Ni-Al compound Ni3Al [Pm-3m], site-exchange disorder, chemical long-range order 0.00 (1 ordered, 0 random), started with aligned moments, no lattice vibrations, averaged over all directions, both spin channels combined as parallel resistors | PBEsol + Kubo-Greenwood (remark: not checked against measurements; spin mixing could raise it; any ferromagnetism of this host is weak, and may not be real) | residual resistivity: 51.1 μΩ cm
Ru-Al compound RuAl [Pm-3m], tin atoms randomly occupying aluminum lattice sites, Al-site fraction 12%, overall site fraction 6.1/100, no phonons, direction-averaged | PBEsol + Kubo-Greenwood (remark: the extrapolation to zero broadening is over 20% unsure) | residual resistivity: 1.9 μΩ cm | residual resistivity per defect concentration: 0.31 μΩ cm per % of sites